DFT results

r2SCAN+rVV10 predicts that Cu4HfTe4 in P-43m has a formation energy per atom of -0.31 eV per atom.
r²SCAN predicts that IrBe4Cd3Sn8P16 in I-4 has a G-modulus of 39 GPa and an elastic modulus (E) of 100 GPa.
GGA-PBEsol gives YTaGe in P4/nmm a D_calc of 9.24 g/cm³, a formation energy with respect to competing phases of 0 meV/atom and a density of states at the Fermi energy of 0.55 per eV per atom.
r²SCAN gives ordered W0.875Mo0.125 in Im-3m an atomic volume of 15.9 Å³ per atom.
DD-RSH-CAM with spin-orbit coupling gives indium orthovanadate in I41/amd a calculated energy gap of 5.59 eV.
r²SCAN gives the (101) face of Ag16GaB15Se32 in I-4 (remark: perhaps lowered by a distortion) a specific surface energy of 0.28 J m⁻².
the study of a defect (r2SCAN, against HSE06's band edges) predicts that interstitial Zn in Ag2MgGeO4 in I-4 has a formation energy of the defect with the Fermi level at mid-gap, under growth conditions that favour it of 2.51 eV and an interstitial formation energy at mid-gap (elemental reference) of -0.62 eV.
r²SCAN predicts that the (011) surface of Sc4BiSe2 in Cmcm has a specific surface energy of 0.88 J m⁻².
r²SCAN gives ordered BeGe0.5Si0.5P2 in I-4 an atomic volume of 17.1 Å³ per atom.
RPBE gives the (101) face of platinum manganese in P4/mmm (remark: on (101), O next to Mn, H to Pt) a dissociative adsorption barrier of gas-phase H2O (RPBE) of 0.38 eV, a ΔE‡(H2O* dissociation, RPBE) of 0.60 eV, a RPBE transition-state energy for H2O dissociation of 0.38 eV and a dissociative chemisorption energy of H2O with fragments on neighbouring sites at the RPBE level of -0.46 eV.
r²SCAN predicts that the (10-10) face of Zn35CrO36 in P3m1 has a specific surface energy of 1.07 J m⁻².
r²SCAN predicts that Ni2ZrGe in P63/mmc (remark: the magnetic order is undecided) has a maximum local moment m_max of 0.12 μB, a magnetic polarization J of 0.05 T, an absolute spin polarisation at the Fermi level of 34 % and an energy change from FM to the most stable non-FM ordering of 1 meV per magnetic atom.
r2SCAN+rVV10 predicts that SrRh4Bi12 in Im-3 has a bulk modulus B of 81 GPa.
r²SCAN gives a neutral N vacancy in Hf2TiN2 in Immm (N-rich) an energy of formation of 3.95 eV.
r²SCAN gives Mn8Ni9Al18Bi in C2/m a D_calc of 5.74 g/cm³, a formation energy with respect to competing phases of 101 meV/atom, an atomization energy per atom of 4.14 eV per atom and a density of states at the Fermi energy of 0.40 per eV per atom.
r²SCAN predicts that the (100) face of BaPtSi3 in I4mm has a specific surface energy of 0.85 J m⁻².